DFT results

Crystal  Symmetry  Functional  Result
Bi2O3  P42/nmc  r2SCAN + SOC  VB spin splitting 0.00 meV; valence-band spin-splitting coefficient α 0.00 eV Å; conduction-electron spin splitting 0.00 meV; k-linear conduction-band spin-splitting coefficient 0.00 eV Å
orthorhombic ZrGeTe4  Cmc21, no. 36  r2SCAN + SOC  VB spin splitting 15 meV; valence-band spin-splitting coefficient α 0.37 eV Å; conduction-electron spin splitting 3 meV
orthorhombic CaAuP  Pnma, no. 62  r2SCAN + SOC  VB spin splitting 0.00 meV; valence-band spin-splitting coefficient α 0.00 eV Å; conduction-electron spin splitting 0.00 meV; k-linear conduction-band spin-splitting coefficient 0.00 eV Å
monoclinic C5H7NO  P21/c, no. 14  r2SCAN + SOC  VB spin splitting 0.00 meV; valence-band spin-splitting coefficient α 0.00 eV Å; conduction-electron spin splitting 0.00 meV; k-linear conduction-band spin-splitting coefficient 0.00 eV Å
orthorhombic PbZrO3  Amm2, no. 38  r2SCAN + SOC  VB spin splitting 16 meV; valence-band spin-splitting coefficient α 0.39 eV Å; conduction-electron spin splitting 14 meV; k-linear conduction-band spin-splitting coefficient 0.37 eV Å
tetragonal Li2PbCdO4  I-42m, no. 121  r2SCAN + SOC  VB spin splitting 6 meV; conduction-electron spin splitting 0.00 meV; k-linear conduction-band spin-splitting coefficient 0.09 eV Å
orthorhombic LaCuHf2N4  Cmcm, no. 63  r2SCAN + SOC  VB spin splitting 0.00 meV; valence-band spin-splitting coefficient α 0.00 eV Å; conduction-electron spin splitting 0.00 meV; k-linear conduction-band spin-splitting coefficient 0.00 eV Å
rhombohedral Li3PdSc3O8  R-3m, no. 166  r2SCAN + SOC  VB spin splitting 0.00 meV; valence-band spin-splitting coefficient α 0.00 eV Å; conduction-electron spin splitting 0.00 meV; k-linear conduction-band spin-splitting coefficient 0.00 eV Å